At the LAK on r2SCAN+rVV10 geometries level, 2H-WSe2 (P63/mmc) with Ru on 4.17% of the W sites (6.7×10²⁰ cm⁻³) (bulk layered crystal, periodic array of neutral dopants, at the undoped r2SCAN+rVV10 lattice, site symmetry mm2, no spin-orbit coupling) (remark: not checked against measurements; another form is close in energy, and other methods may prefer it) shows a change in energy on doping of the fourth-lowest level of the split conduction band edge of 0.072 eV, a relative spectral weight of the fourth-lowest level of the split CB edge of 12 %, a shift on doping of the fifth-lowest level into which the conduction band edge splits of 0.306 eV and a spectral weight of the fifth-lowest level into which the conduction band edge splits of 11 %.